Calculated properties

Compound & System & Theory & Remark & Zn 1s binding energy shift in the initial-state approximation, relative to the Zn mean in the pristine film [eV] & Initial-state contribution to the Zn 1s binding energy shift, referenced to the same atom with no defect present [eV] \\
\hline
a-InGaZnO₄ cooled at a rate of 270 × 10¹² K/s & Zn atom (bonded to 5 O; to 4 O without the defect; 3.47 Å from the defect) at an O vacancy holding one H (charge +1; as H on metal; the missing O was bonded to 1 In and 2 Ga; nearest metals Ga at 1.8 Å, Ga at 2.0 Å, In at 2.5 Å, In at 3.2 Å and Zn at 3.2 Å) & DFT-r2SCAN & not checked against measurements; a learned potential made the glass; includes a lasting rearrangement of the glass; without the cell's charged background, about 0.2 eV higher per unit of positive charge; with the core hole its sign may differ & -0.20 & 0.02 \\